{"formula": "beta-silicon carbide", "case": "-1% uniaxial strain along [001]", "xc": "DFT-PBE", "wavenumber of the lowest-lying optical phonon at the Brillouin zone centre (negative if imaginary) [cm⁻¹]": 777.9}
{"formula": "N3Nb2Ti", "sg": "C2/m, monoclinic", "case": "C2/m order", "xc": "DFT (r2SCAN)", "atomic volume [Å³/atom]": 10.3}
{"formula": "Au2AgIn", "sg": "P-6m2", "case": "at 0.5 GPa", "xc": "DFT-PBE", "atomic volume [Å³/atom]": 22.1}
{"formula": "CuAlCr4S8", "sg": "F-43m", "case": "+1% biaxial strain in the (111) plane", "xc": "MACE-MPA-0 (machine-learned potential)", "atomic volume [Å³/atom]": 17.8}
{"formula": "NbAl", "sg": "P-6m2", "xc": "DFT (r2SCAN)", "wavenumber of the lowest-lying optical phonon at the Brillouin zone centre (negative if imaginary) [cm⁻¹]": 177.9}
{"formula": "Au2BrCl", "sg": "Amm2, orthorhombic", "xc": "DFT (r2SCAN)", "remark": "doubtful: it includes the strain energy of another functional's geometry", "ΔEf [eV atom⁻¹]": 0.01}
{"formula": "Hg2AgF3", "sg": "P-3m1", "xc": "DFT-PBEsol", "ΔEf [eV atom⁻¹]": -0.89}
{"formula": "CSnZr2 MAX phase", "sg": "P63/mmc, hexagonal", "xc": "DFT (r2SCAN)", "atomic volume [Å³/atom]": 18.1}
{"formula": "MgO5Zn4", "sg": "R3m, rhombohedral", "case": "+4.5% biaxial strain in the (0001) plane, other dimensions held", "xc": "MACE-MPA-0+D3(BJ) (machine-learned potential)", "elastic strain energy [meV/atom]": 43.14, "avg. in-plane stress (+ = tension) [GPa]": 11.37}
{"formula": "BaHf2O6Sr", "sg": "P4/mmm, tetragonal", "case": "+1.5% biaxial strain in the (001) plane, other dimensions held", "xc": "DFT-PBEsol", "remark": "doubtful", "elastic strain energy [meV/atom]": 7.834}
{"formula": "AsClCoMg", "sg": "P3m1, trigonal", "xc": "DFT-PBEsol", "net magnetization [μB/atom]": 0.46}
{"formula": "rock salt potassium chloride", "experiment": "band gap 8.6 eV (rocksalt, 80 K, direct, Γ15(3/2)-Γ1 interband threshold, optical absorption)", "xc": "HSE06@PBE", "calculated E_gap [eV]": 6.55}
{"formula": "MgZnO2", "sg": "R-3m", "xc": "DFT (LDA)", "ΔEf [eV atom⁻¹]": -2.38}
{"formula": "Ge2PbSi", "sg": "P-4m2, tetragonal", "xc": "DFT-PBEsol", "wavenumber of the lowest-lying optical phonon at the Brillouin zone centre (negative if imaginary) [cm⁻¹]": 50.01}
{"formula": "Ag5In3O4", "sg": "C2/m, monoclinic", "xc": "DFT (r2SCAN)", "remark": "doubtful: it includes the strain energy of another functional's geometry", "ΔEf [eV atom⁻¹]": -0.32}
{"formula": "AuLiSnZn", "sg": "F-43m, cubic", "xc": "DFT-PBEsol", "atomic volume [Å³/atom]": 17.2}